cubic perovskite AlLaO<sub>3</sub> by r²SCAN shifted to the HSE06 gap => long-wavelength limit of the optical refractive index n<sub>∞</sub> 2.04, electronic dielectric constant 4.14, refractive index at a wavelength of 589 nm 2.07, Abbe coefficient 43, direct optical absorption onset E<sub>onset</sub> at 1 μm⁻¹ 5.83 eV, calculated optical absorption onset relative to E<sub>g</sub> 0.97 eV; vs measured: AlLaO3 (phase not stated): refractive index = 4.98 (at 299792 nm, at 1 THz), electronic permittivity = 4
AgPdPtF6 [P42nm] by r²SCAN shifted to the HSE06 gap => long-wavelength limit of the optical refractive index n<sub>∞</sub> 2.73, electronic dielectric constant 7.44, long-wavelength Δn 0.329, Δn at 589 nm 0.647, direct optical absorption onset E<sub>onset</sub> at 1 μm⁻¹ 1.26 eV, calculated optical absorption onset relative to E<sub>g</sub> 0.01 eV
Cl<sub>6</sub>Li<sub>2</sub>Pu [P4<sub>2</sub>/mnm] by r²SCAN shifted to the HSE06 gap => long-wavelength limit of the optical refractive index n<sub>∞</sub> 1.82, electronic dielectric constant 3.32, refractive index at a wavelength of 589 nm 1.88, long-wavelength Δn 0.044, Δn at 589 nm 0.039, direct optical absorption onset E<sub>onset</sub> at 1 μm⁻¹ 2.69 eV
Cl<sub>4</sub>GdH<sub>2</sub>Tm [P-6m2] by r²SCAN+rVV10 shifted to the HSE06 gap => long-wavelength limit of the optical refractive index n<sub>∞</sub> 1.91, electronic dielectric constant 3.65, refractive index at a wavelength of 589 nm 1.94, long-wavelength Δn 0.103, Δn at 589 nm 0.113, Abbe coefficient 40